DFT results

When WMo3S8 in Imm2 is calculated with rev-vdW-DF2, the calculated smallest direct gap is 1.508 eV.

In experiments on InSe (R3m), the smallest direct gap is 1.35 eV (rhombohedral). We ran HSE06@PBE on γ-InSe in R3m and found that its calculated smallest direct gap is 0.849 eV.